LAK predicts that the (010) surface of SnSiGe2 in Pmc21 (7.1 Å film, hydrogen-capped) has an IP of 4.49 eV.

HSE06 hybrid DFT predicts that a (001) film of MgRuO4 (about 10 Å thick (on the ordered crystal's own axes), with Se for the outermost O) (remark: doubtful) has an IP of 5.78 eV.

DFT-LDA gives a (010)-oriented film of Cs2Se (caesium selenide) (t ≈ 10 Å, outermost Cs atoms replaced with K) an IP of 3.51 eV.

HISS+SOC predicts that the (010) facet of Sr2CeO4 (distrontium cerate) in Pbam, No. 55 (15.4 Å slab) has an IP of 5.49 eV.

DFT (PBEsol) gives copper(II) molybdate-III(010) surface (4.8 Å slab) (remark: not the ground state; doubtful) an IP of 6.43 eV.

HISS+SOC gives the (100) surface of Cs2TlSb in Imm2 (13.8 Å film) an IP of 2.26 eV.

TM gives CoPTe(010) surface in Pca2_1, No. 29 (11.6 Å slab) an IP of 4.93 eV.

HSE06 hybrid DFT gives a neutral Si-on-Bi antisite in a sheet of SiBiTe3 (30-atom cell) an IP of 5.11 eV.

HSEsol gives the (010) surface of Cd3HgS3Se in Cm (6.3 Å film) an IP of 6.49 eV.

r2SCAN+rVV10 gives fergusonite yttrium tantalate(110) surface in C2/c, No. 15 (14.2 Å slab) an IP of 5.53 eV.

r2SCAN meta-GGA gives SnGe(10-10) surface in P6_3mc, No. 186 (15.0 Å film with H-terminated surfaces) an IP of 4.50 eV.

DFT (PBEsol) predicts that KHBr2(100) surface in I4/mcm, No. 140 (14.5 Å slab) has an IP of 6.84 eV.